Al3Cu8 (C2/m, no. 12), (100)-oriented surface, t_film = 11.9 Å / vdW-DF3-opt2 / work function Φ: 4.68 eV
Ni3In (Pm-3m) / optPBE-vdW / electronic DOS in a window of about ±0.4 eV centered on the Fermi energy: 1.133 states/eV per atom / degree of spin polarisation around E_F: -25.11 % / highest spin moment of any atom: 0.231 μ_B